Simulation summary

Compound & System & Functional & Remark & Result \\
\hline
amorphous Ga-Zn oxide (Ga:Zn = 1:5) & O atom (bonded to 4 Zn; 3.05 Å from the defect) at an O vacancy (charge 0; the missing O was bonded to 5 Zn; nearest metals Zn at 1.9 Å, Zn at 2.0 Å, Zn at 2.1 Å, Zn at 2.4 Å and Zn at 2.6 Å) & DFT (r2SCAN) & such values missed their lab check; a learned potential made the glass & ¹⁷O quadrupolar coupling constant C_Q -2.69 MHz; EFG asymmetry parameter η 0.72 \\
amorphous In-Zn oxide (In:Zn = 1:2) & O atom (bonded to 4 Zn; 3.51 Å from the defect) at an O vacancy with one H 2.5 Å away (charge -1; as H on metal; the missing O was bonded to 1 In and 3 Zn; the metals nearest to the vacant site are In at 1.6 Å, Zn at 1.8 Å, Zn at 1.8 Å, Zn at 2.1 Å and In at 3.4 Å) & LAK on r2SCAN geometries & such values missed their lab check; a learned potential made the glass; it may ionize in a larger cell; metals trap two of the electrons, and in HSE06 such forms are almost never as stable as charge +1 & ¹⁷O quadrupolar coupling constant C_Q -2.37 MHz \\
non-crystalline Ga-Zn oxide of metal composition Ga:Zn = 5:1 & O atom (bonded to 2 Ga and 1 Zn; 3.53 Å from the defect) at interstitial H (charge -1; as H on metal; nearest metals Ga at 1.6 Å, Ga at 2.3 Å, Ga at 2.8 Å, Ga at 2.9 Å and Zn at 3.0 Å) & DFT (r2SCAN) & such values missed their lab check; a learned potential made the glass; usually not the lowest form at this charge & ¹⁷O quadrupolar coupling constant C_Q 5.62 MHz; EFG asymmetry parameter η 0.37 \\
In-Ga-Zn oxide (amorphous, 2:1:2 metal atomic ratio) & O atom (bonded to 1 In, 1 Ga and 1 Zn; 2.79 Å from the defect) at an O vacancy (charge +2; the missing O was bonded to 2 In and 1 Ga; nearest metals Ga at 2.0 Å, In at 2.4 Å, In at 2.4 Å, Zn at 3.1 Å and Ga at 3.3 Å) & DFT (r2SCAN) & such values missed their lab check; a learned potential made the glass & ¹⁷O quadrupolar coupling constant C_Q 5.47 MHz; EFG asymmetry parameter η 0.58 \\
In-Ga-Zn oxide (amorphous, 10:1:1 metal atomic ratio) & O atom (bonded to 3 In and 1 Ga; 3.32 Å from the defect) at an O vacancy (charge 0; the missing O was bonded to 2 In, 1 Ga and 1 Zn; nearest metals In at 1.4 Å, Ga at 1.7 Å, In at 2.5 Å, Zn at 2.6 Å and In at 3.5 Å) & HSE06 on r2SCAN geometries & such values missed their lab check; a learned potential made the glass & ¹⁷O quadrupolar coupling constant C_Q 3.56 MHz \\
non-crystalline In-Zn oxide of metal composition In:Zn = 5:1 & O atom (bonded to 4 In; 3.79 Å from the defect) at interstitial H (charge +1; as a hydroxyl; nearest metals In at 2.6 Å, In at 2.7 Å, In at 2.8 Å, In at 2.9 Å and In at 3.0 Å) & LAK on r2SCAN geometries & such values missed their lab check; a learned potential made the glass & ¹⁷O quadrupolar coupling constant C_Q -3.15 MHz \\
amorphous In-Ga-Zn oxide (In:Ga:Zn = 5:1:3) & O atom (neighbours Zn at 1.91 Å (which has 4 O), In at 2.08 Å (5 O), Zn at 2.21 Å (4 O), In at 2.25 Å (6 O); 2.56 Å from the defect) at an O vacancy holding one H (charge -1; as H on metal; the missing O was bonded to 3 In and 1 Zn; nearest metals In at 1.6 Å, In at 2.0 Å, Zn at 2.1 Å, In at 2.7 Å and In at 3.4 Å) & DFT (r2SCAN) & such values missed their lab check; a learned potential made the glass; it may ionize in a larger cell; metals trap two of the electrons, and in HSE06 such forms are almost never as stable as charge +1; the sign means little, as η is near 1 & ¹⁷O quadrupolar coupling constant C_Q -4.57 MHz; EFG asymmetry parameter η 1 \\
non-crystalline In-Ga oxide of metal composition In:Ga = 2:1 & O atom (bonded to 3 In and 1 Ga; to 2 In and 1 Ga without the defect; 2.51 Å from the defect) at interstitial H (charge -1; as H on metal; nearest metals In at 1.8 Å, In at 2.3 Å, Ga at 2.5 Å, In at 3.2 Å and Ga at 3.5 Å) & HSE06 on r2SCAN geometries & such values missed their lab check; a learned potential made the glass; usually not the lowest form at this charge & ¹⁷O quadrupolar coupling constant C_Q 5.21 MHz \\
amorphous phase of InGaZnO$_4$ (270 K/ps quench) & O atom (bonded to 2 Ga and 2 Zn; 3.68 Å from the defect) at interstitial H (charge -1; as a hydroxyl; nearest metals Zn at 2.3 Å, Zn at 2.4 Å, In at 3.0 Å, Ga at 3.0 Å and In at 3.0 Å) & LAK on r2SCAN geometries & such values missed their lab check; a learned potential made the glass; metals trap two of the electrons, and in HSE06 such forms are almost never as stable as charge +1 & ¹⁷O quadrupolar coupling constant C_Q -2.83 MHz \\
non-crystalline Ga-Zn oxide of metal composition Ga:Zn = 1:1 & O atom (bonded to 2 Ga and 2 Zn; to 2 Ga and 1 Zn without the defect; 2.58 Å from the defect) at interstitial H (charge -1; as H on metal; nearest metals Zn at 1.6 Å, Zn at 2.2 Å, Zn at 2.4 Å, Zn at 2.8 Å and Ga at 2.8 Å) & DFT (r2SCAN) & such values missed their lab check; a learned potential made the glass; usually not the lowest form at this charge; includes a lasting rearrangement of the glass & ¹⁷O quadrupolar coupling constant C_Q -4.62 MHz; EFG asymmetry parameter η 0.43 \\
amorphous In-Ga-Zn oxide (In:Ga:Zn = 4:2:3) & O atom (bonded to 3 In; 2.69 Å from the defect) at an O vacancy holding one H (charge -1; as H on metal; the missing O was bonded to 1 In, 1 Ga and 2 Zn; nearest metals Zn at 1.6 Å, Ga at 1.7 Å, Zn at 2.0 Å, In at 2.6 Å and Zn at 3.2 Å) & HSE06 on r2SCAN geometries & such values missed their lab check; a learned potential made the glass; it may ionize in a larger cell; metals trap two of the electrons, and in HSE06 such forms are almost never as stable as charge +1 & ¹⁷O quadrupolar coupling constant C_Q 6.11 MHz \\
non-crystalline In-Ga oxide of metal composition In:Ga = 1:1 & O atom (bonded to 1 In and 2 Ga; 3.45 Å from the defect) at an O vacancy holding two H (charge 0; as two H on metals; the missing O was bonded to 2 In and 2 Ga; nearest metals Ga at 2.2 Å, Ga at 2.2 Å, In at 2.3 Å, In at 2.8 Å and In at 3.4 Å) & DFT (r2SCAN) & such values missed their lab check; a learned potential made the glass & ¹⁷O quadrupolar coupling constant C_Q 5.40 MHz; EFG asymmetry parameter η 0.20 \\
amorphous Ga-Zn oxide (Ga:Zn = 1:2) & O atom (bonded to 2 Ga and 1 Zn at 1.84 to 1.97 Å), defect-free, quenched sample 6 & LAK on r2SCAN geometries & such values missed their lab check; a learned potential made the glass & ¹⁷O quadrupolar coupling constant C_Q 5.39 MHz \\
amorphous Ga2O3 & O atom (bonded to 3 Ga at 1.85 to 1.89 Å), defect-free, quenched sample 6 & r2SCAN with semicore states & such values missed their lab check; a learned potential made the glass & ¹⁷O quadrupolar coupling constant C_Q 5.42 MHz \\
In-Ga-Zn oxide (amorphous, 1:1:2 metal atomic ratio) & O atom (bonded to 2 In and 2 Zn; to 2 In and 1 Zn without the defect; 2.56 Å from the defect) at an O vacancy holding one H (charge -1; as H on metal; the missing O was bonded to 2 In and 2 Zn; nearest metals Zn at 1.7 Å, Zn at 2.0 Å, In at 2.1 Å, In at 2.1 Å and In at 3.1 Å) & DFT (r2SCAN) & such values missed their lab check; a learned potential made the glass; it may ionize in a larger cell; metals trap two of the electrons, and in HSE06 such forms are almost never as stable as charge +1 & ¹⁷O quadrupolar coupling constant C_Q -1.82 MHz; EFG asymmetry parameter η 0.59 \\
non-crystalline In-Zn oxide of metal composition In:Zn = 2:1 & O atom (bonded to 4 In; 2.73 Å from the defect) at an O vacancy holding one H (charge +1; as H on metal; the missing O was bonded to 3 In and 1 Zn; nearest metals In at 2.1 Å, In at 2.2 Å, In at 2.5 Å, Zn at 2.7 Å and In at 3.6 Å) & LAK on r2SCAN geometries & such values missed their lab check; a learned potential made the glass; includes a lasting rearrangement of the glass & ¹⁷O quadrupolar coupling constant C_Q -2.00 MHz \\
amorphous In-Ga-Zn oxide (In:Ga:Zn = 3:1:1) & O atom (bonded to 2 In and 1 Ga; 3.98 Å from the defect) at an O vacancy with one H 2.8 Å away (charge -1; as H on metal; the missing O was bonded to 3 In and 1 Ga; the metals nearest to the vacant site are Ga at 1.4 Å, In at 2.0 Å, In at 2.5 Å, In at 3.6 Å and Ga at 3.9 Å) & LAK on r2SCAN geometries & such values missed their lab check; a learned potential made the glass; metals trap two of the electrons, and in HSE06 such forms are almost never as stable as charge +1 & ¹⁷O quadrupolar coupling constant C_Q -2.82 MHz \\
In-Ga-Zn oxide (amorphous, 4:1:1 metal atomic ratio) & O atom (bonded to 2 In and 2 Ga; 3.54 Å from the defect) at an O vacancy holding one H (charge -1; as H on metal; the missing O was bonded to 4 In; nearest metals In at 1.8 Å, In at 2.1 Å, In at 2.5 Å, In at 2.5 Å and Ga at 3.4 Å) & HSE06 on r2SCAN geometries & such values missed their lab check; a learned potential made the glass; it may ionize in a larger cell; metals trap two of the electrons, and in HSE06 such forms are almost never as stable as charge +1 & ¹⁷O quadrupolar coupling constant C_Q 4.89 MHz \\
In-Ga-Zn oxide (amorphous, 1:1:4 metal atomic ratio) & O atom (bonded to 2 In and 1 Ga at 1.88 to 2.24 Å), melt-quench model no. 5, without defects & r2SCAN with semicore states & such values missed their lab check; a learned potential made the glass; the sign means little, as η is near 1 & ¹⁷O quadrupolar coupling constant C_Q -3.87 MHz \\
non-crystalline Ga-Zn oxide of metal composition Ga:Zn = 2:1 & O atom (bonded to 3 Ga at 1.86 to 1.95 Å) (the higher in coupling of 2 such), melt-quench model no. 5, without defects & r2SCAN with semicore states & such values missed their lab check; a learned potential made the glass & ¹⁷O quadrupolar coupling constant C_Q 6.13 MHz \\
amorphous In-Ga-Zn oxide (In:Ga:Zn = 3:1:2) & O atom (bonded to 3 In and 1 Zn; 2.69 Å from the defect) at interstitial H (charge -1; as a hydroxyl; nearest metals Ga at 2.3 Å, Zn at 2.6 Å, In at 2.7 Å, Ga at 2.8 Å and In at 2.8 Å) & DFT (r2SCAN) & such values missed their lab check; a learned potential made the glass; it may ionize in a larger cell; metals trap two of the electrons, and in HSE06 such forms are almost never as stable as charge +1 & ¹⁷O quadrupolar coupling constant C_Q -3.24 MHz; EFG asymmetry parameter η 0.42 \\
amorphous In-Ga oxide (In:Ga = 1:2) & O atom (bonded to 3 Ga; 3.70 Å from the defect) at interstitial H (charge +1; as a hydroxyl; nearest metals Ga at 2.5 Å, Ga at 2.7 Å, Ga at 2.7 Å, In at 2.7 Å and Ga at 3.3 Å) & DFT (r2SCAN) & such values missed their lab check; a learned potential made the glass & ¹⁷O quadrupolar coupling constant C_Q 5.30 MHz; EFG asymmetry parameter η 0.48 \\
non-crystalline In-Ga oxide of metal composition In:Ga = 3:1 & O atom (bonded to 3 In and 1 Ga; 3.84 Å from the defect) at interstitial H (charge -1; as H on metal; nearest metals In at 1.8 Å, Ga at 2.1 Å, In at 2.7 Å, In at 2.9 Å and In at 3.3 Å) & LAK on r2SCAN geometries & such values missed their lab check; a learned potential made the glass; usually not the lowest form at this charge & ¹⁷O quadrupolar coupling constant C_Q 4.31 MHz \\
amorphous In-Zn oxide (In:Zn = 1:1) & O atom (bonded to 3 In and 1 Zn; 3.03 Å from the defect) at an O vacancy (charge +2; the missing O was bonded to 3 In and 1 Zn; nearest metals Zn at 1.8 Å, In at 2.5 Å, In at 2.7 Å, In at 2.7 Å and Zn at 3.0 Å) & LAK on r2SCAN geometries & such values missed their lab check; a learned potential made the glass; includes a lasting rearrangement of the glass; the sign means little, as η is near 1 & ¹⁷O quadrupolar coupling constant C_Q -1.30 MHz \\
In-Ga-Zn oxide (amorphous, 1:2:1 metal atomic ratio) & O atom (bonded to 2 In and 2 Zn; 2.77 Å from the defect) at interstitial H (charge +1; as a hydroxyl; nearest metals Ga at 2.4 Å, Ga at 2.5 Å, In at 2.6 Å, Ga at 2.7 Å and In at 3.0 Å) & HSE06 on r2SCAN geometries & such values missed their lab check; a learned potential made the glass & ¹⁷O quadrupolar coupling constant C_Q -2.40 MHz \\
amorphous In-Ga-Zn oxide (In:Ga:Zn = 1:4:1) & O atom (bonded to 3 Ga; 3.02 Å from the defect) at an O vacancy holding two H (charge 0; as two H on metals; the missing O was bonded to 1 In, 1 Ga and 1 Zn; nearest metals Zn at 2.1 Å, Ga at 2.2 Å, In at 2.6 Å, Ga at 2.8 Å and Zn at 3.1 Å) & HSE06 on r2SCAN geometries & such values missed their lab check; a learned potential made the glass & ¹⁷O quadrupolar coupling constant C_Q 4.08 MHz \\
In-Ga-Zn oxide (amorphous, 2:1:3 metal atomic ratio) & O atom (bonded to 2 Ga and 1 Zn at 1.84 to 2.00 Å), melt-quench model no. 6, without defects & r2SCAN with semicore states & such values missed their lab check; a learned potential made the glass & ¹⁷O quadrupolar coupling constant C_Q 4.03 MHz \\
In-Ga-Zn oxide (amorphous, 3:2:1 metal atomic ratio) & O atom (bonded to 2 In and 1 Ga at 1.92 to 2.14 Å), melt-quench model no. 4, without defects & r2SCAN with semicore states & such values missed their lab check; a learned potential made the glass & ¹⁷O quadrupolar coupling constant C_Q 4.31 MHz \\
amorphous In-Ga-Zn oxide (In:Ga:Zn = 5:1:6) & O atom (of a hydroxyl; neighbours Zn at 1.94 Å (which has 4 O), In at 2.13 Å (3 O); H at 0.979 Å; 0.98 Å from the defect) at interstitial H (charge -1; as a hydroxyl; nearest metals Zn at 2.6 Å, In at 2.7 Å, Ga at 2.8 Å, Zn at 2.8 Å and In at 2.8 Å) & HSE06 on r2SCAN geometries & such values missed their lab check; a learned potential made the glass; it may ionize in a larger cell; metals trap two of the electrons, and in HSE06 such forms are almost never as stable as charge +1; the sign means little, as η is near 1 & ¹⁷O quadrupolar coupling constant C_Q 7.03 MHz; EFG asymmetry parameter η 0.89 \\
amorphous In-Ga-Zn oxide (In:Ga:Zn = 2:3:1) & O atom (bonded to 2 Ga and 1 Zn; 2.89 Å from the defect) at an O vacancy (charge 0; the missing O was bonded to 2 In and 2 Ga; nearest metals Ga at 1.7 Å, In at 1.9 Å, Ga at 2.6 Å, In at 2.7 Å and Ga at 3.6 Å) & DFT (r2SCAN) & such values missed their lab check; a learned potential made the glass & ¹⁷O quadrupolar coupling constant C_Q 6.30 MHz; EFG asymmetry parameter η 0.14 \\
amorphous In-Ga oxide (In:Ga = 1:5) & O atom (bonded to 3 Ga at 1.84 to 2.08 Å) (the higher in coupling of 2 such), defect-free, quenched sample 8 & LAK on r2SCAN geometries & such values missed their lab check; a learned potential made the glass & ¹⁷O quadrupolar coupling constant C_Q 4.78 MHz \\
non-crystalline In-Zn oxide of metal composition In:Zn = 1:3 & O atom (bonded to 2 In and 2 Zn; 3.88 Å from the defect) at an O vacancy (charge +2; the missing O was bonded to 1 In and 3 Zn; nearest metals Zn at 2.1 Å, Zn at 2.1 Å, In at 2.5 Å, Zn at 2.8 Å and In at 3.3 Å) & HSE06 on r2SCAN geometries & such values missed their lab check; a learned potential made the glass & ¹⁷O quadrupolar coupling constant C_Q 0.77 MHz \\